First-principles data

* AcO(OH) (P21): DFT-r2SCAN mean Bader basin volume (Ac) 22.6 Å³, mean Bader basin volume (O) 16.9 Å³, mean Bader basin volume (H) 2.5 Å³
* Pd14PtAg (Amm2): DFT-r2SCAN mean Bader basin volume (Pd) 15.0 Å³, mean Bader basin volume (Pt) 17.2 Å³, mean Bader basin volume (Ag) 14.3 Å³
* WPd6Au (P4/mmm): DFT-r2SCAN mean Bader basin volume (W) 13.6 Å³, mean Bader basin volume (Pd) 15.0 Å³, mean Bader basin volume (Au) 17.9 Å³
* AgBiSnSe4 (Imma): r2SCAN+rVV10 mean Bader basin volume (Ag) 24.7 Å³, mean Bader basin volume (Bi) 23.5 Å³, mean Bader basin volume (Sn) 17.6 Å³, mean Bader basin volume (Se) 31.9 Å³
* strontium zinc tungstate (Sr2ZnWO6) (P2_1/c): DFT-r2SCAN mean Bader basin volume (Sr) 15.8 Å³, mean Bader basin volume (Zn) 8.4 Å³, mean Bader basin volume (W) 8.4 Å³, mean Bader basin volume (O) 12.8 Å³
* ordered Mg0.5Cd0.5TiO3 (R3): DFT-r2SCAN mean Bader basin volume (Mg) 4.8 Å³, mean Bader basin volume (Cd) 13.7 Å³, mean Bader basin volume (Ti) 7.0 Å³, mean Bader basin volume (O) 12.9 Å³
* Cs2SnSeS2 (C2/m): r2SCAN+rVV10 mean Bader basin volume (Cs) 40.0 Å³, mean Bader basin volume (Sn) 19.8 Å³, mean Bader basin volume (Se) 44.9 Å³, mean Bader basin volume (S) 37.6 Å³
* CH4FMgNa3O7P2 (P2_1/m): r2SCAN+rVV10 mean Bader basin volume (Na) 8.7 Å³, mean Bader basin volume (Mg) 4.5 Å³, mean Bader basin volume (H) 3.9 Å³, mean Bader basin volume (C) 12.3 Å³, mean Bader basin volume (P) 3.3 Å³, mean Bader basin volume (O) 16.9 Å³
* TiAuGa (Immm): DFT-r2SCAN mean Bader basin volume (Ti) 11.2 Å³, mean Bader basin volume (Au) 22.6 Å³, mean Bader basin volume (Ga) 15.3 Å³
* STO (SrTiO3) (P6_3/mmc): DFT-r2SCAN mean Bader basin volume (Sr) 16.1 Å³, mean Bader basin volume (Ti) 6.6 Å³, mean Bader basin volume (O) 13.0 Å³
* La2Hf2O5S2 (I4/mmm): DFT-r2SCAN mean Bader basin volume (La) 18.4 Å³, mean Bader basin volume (Hf) 11.0 Å³, mean Bader basin volume (O) 16.2 Å³, mean Bader basin volume (S) 25.5 Å³
* NZP-type RbZr2(AsO4)3: DFT-r2SCAN mean Bader basin volume (Rb) 28.1 Å³, mean Bader basin volume (Zr) 10.1 Å³, mean Bader basin volume (As) 7.8 Å³, mean Bader basin volume (O) 17.8 Å³
* CeNi2Ge2 (I4/mmm): DFT-r2SCAN mean Bader basin volume (Ce) 19.9 Å³, mean Bader basin volume (Ni) 13.9 Å³, mean Bader basin volume (Ge) 17.9 Å³
* Y2Fe (I4/mmm): r2SCAN+rVV10 mean Bader basin volume (Y) 22.6 Å³, mean Bader basin volume (Fe) 30.1 Å³
* Sr2Cu2O5 (Pbam): DFT-r2SCAN mean Bader basin volume (Sr) 15.4 Å³, mean Bader basin volume (Cu) 9.2 Å³, mean Bader basin volume (O) 12.2 Å³
* CsCeAuTe3 (Cmcm): r2SCAN+rVV10 mean Bader basin volume (Cs) 37.9 Å³, mean Bader basin volume (Ce) 20.8 Å³, mean Bader basin volume (Au) 26.6 Å³, mean Bader basin volume (Te) 42.3 Å³
* SrLa2O4 (Fd-3m): DFT-r2SCAN mean Bader basin volume (Sr) 21.7 Å³, mean Bader basin volume (La) 19.2 Å³, mean Bader basin volume (O) 19.3 Å³
* Zr3TiO8 (I-42m): DFT-r2SCAN mean Bader basin volume (Zr) 9.8 Å³, mean Bader basin volume (Ti) 7.3 Å³, mean Bader basin volume (O) 12.0 Å³
* boron nitride (BN) (P6_3/mmc): r2SCAN+rVV10 mean Bader basin volume (B) 2.0 Å³, mean Bader basin volume (N) 17.0 Å³
* Sc3Ru2Zn (P4/mmm): DFT-r2SCAN mean Bader basin volume (Sc) 10.7 Å³, mean Bader basin volume (Ru) 23.9 Å³, mean Bader basin volume (Zn) 22.7 Å³
* KAgYBr5 (C2/c): r2SCAN+rVV10 mean Bader basin volume (K) 23.1 Å³, mean Bader basin volume (Ag) 24.7 Å³, mean Bader basin volume (Y) 14.8 Å³, mean Bader basin volume (Br) 40.1 Å³
* NpI2Br2 (P2/m): r2SCAN+rVV10 mean Bader basin volume (Np) 20.6 Å³, mean Bader basin volume (I) 50.1 Å³, mean Bader basin volume (Br) 37.2 Å³
* benitoite-type TlGe3TaO9: DFT-r2SCAN mean Bader basin volume (Tl) 32.0 Å³, mean Bader basin volume (Ge) 7.9 Å³, mean Bader basin volume (Ta) 8.9 Å³, mean Bader basin volume (O) 16.4 Å³
* La2YAgS5 (Cmc2_1): DFT-r2SCAN mean Bader basin volume (Ag) 19.5 Å³, mean Bader basin volume (La) 21.1 Å³, mean Bader basin volume (Y) 14.4 Å³, mean Bader basin volume (S) 26.3 Å³
* Ba2SrSiO (P4/mmm): r2SCAN+rVV10 mean Bader basin volume (Ba) 27.9 Å³, mean Bader basin volume (Sr) 21.3 Å³, mean Bader basin volume (Si) 51.3 Å³, mean Bader basin volume (O) 15.4 Å³
* ZnSbN (Cm): r2SCAN+rVV10 mean Bader basin volume (Zn) 15.7 Å³, mean Bader basin volume (Sb) 36.0 Å³, mean Bader basin volume (N) 18.3 Å³
* NiCo2IrSe8 (P2/m): DFT-r2SCAN mean Bader basin volume (Ni) 11.4 Å³, mean Bader basin volume (Co) 11.3 Å³, mean Bader basin volume (Ir) 17.5 Å³, mean Bader basin volume (Se) 21.0 Å³
* C36H16F10O2 (P-1): r2SCAN+rVV10 mean Bader basin volume (C) 9.4 Å³, mean Bader basin volume (H) 6.1 Å³, mean Bader basin volume (O) 18.4 Å³, mean Bader basin volume (F) 14.8 Å³
* TaNiP (Pnma): DFT-r2SCAN mean Bader basin volume (Ta) 13.1 Å³, mean Bader basin volume (Ni) 10.5 Å³, mean Bader basin volume (P) 14.7 Å³
* Ti4Cu2In5 (P2/m): DFT-r2SCAN mean Bader basin volume (Ti) 12.5 Å³, mean Bader basin volume (Cu) 16.6 Å³, mean Bader basin volume (In) 23.7 Å³
* C12H10CrO3S (P21): r2SCAN+rVV10 mean Bader basin volume (Cr) 8.8 Å³, mean Bader basin volume (H) 6.5 Å³, mean Bader basin volume (C) 9.7 Å³, mean Bader basin volume (O) 19.5 Å³, mean Bader basin volume (S) 28.2 Å³
* C14H12O4S (Cc): r2SCAN+rVV10 mean Bader basin volume (C) 10.4 Å³, mean Bader basin volume (H) 6.3 Å³, mean Bader basin volume (O) 16.5 Å³, mean Bader basin volume (S) 5.6 Å³